With LAK on r2SCAN geometries, we obtain for an O atom (bonded to 2 In and 1 Ga at 1.83 to 2.20 Å) in non-crystalline InGaZnO4 formed by cooling at 3 kelvin per picosecond (non-defective cell, melt-quench realization 1) (remark: such values missed their lab check; a learned potential made the glass) a quadrupole coupling C_Q of ¹⁷O of -4.72 MHz. Calculations on RuO4 on a-SiO2 with 2.1 OSiMe3 and 2.1 OH per nm² (molecular adsorption, coverage 0.69 nm⁻²) with r2SCAN+rVV10 (remark: distant slab atoms move, so it may depend on the cell's size; one small patch, and a learned potential made the glass; the surface is metastable, as it has a lower form; at best metastable, as a reacted form is lower in r2SCAN+rVV10) yield a deformation energy of the surface of 0.04 eV, a deformation energy of the adsorbate of 0.00 eV, an interaction energy of the deformed adsorbate and surface of -0.62 eV, a nonlocal dispersion term of the adsorption energy of -0.32 eV, a zero-point energy change on adsorption of 0.02 eV and a highest harmonic wavenumber of the adsorbate of 981 cm-1.